[transition-state theory on rev-vdW-DF2//r²SCAN+rVV10 (no better than guessing on published processes)] TiN(100) (bare) versus OH-terminated a-SiO2 at 4.1 per nm², initial uptake of bis(ethylbenzene)molybdenum after the inhibitor 3-hexyne (100 Pa; a full layer wherever it stays), precursor at 10 Pa (remark: this method missed its lab check on sticking probabilities; first steps on ideal surfaces, not a film's selectivity; one patch of a glass that a learned potential made; the limits are for a further step that takes 1 s or no time; the slab has a lower form; this approach missed its lab check on selectivity; uptake on SiO2 is rough; uptake on TiN(100) may be too low): log₁₀ of uptake rate on TiN(100) over SiO2 (lower limit, 150 °C) = -0.6, log₁₀ of uptake rate on TiN(100) over SiO2 (lower limit, 250 °C) = -0.5, log10(r_TiN(100)/r_SiO2) upper bound (150 °C) = 1.8, log10(r_TiN(100)/r_SiO2) upper bound (250 °C) = 4.1